formula & symmetry & system & theory & result \\
\hline
ReSTe (001) surface & F-43m, #216 & 5.0 Å thick film & DFT-PBEsol & work function 4.80 eV \\
ordered Hf$_{0.5}$Ti$_{0.5}$SSe & Pm, #6 & - & PBE+D3(BJ) & lattice constant a 5.818 Å; lattice constant b 3.549 Å; lattice constant c 6.145 Å; density 5.868 g/cm³; mean distance to the nearest neighbour 2.494 Å; β of the conventional cell 90.07 ° \\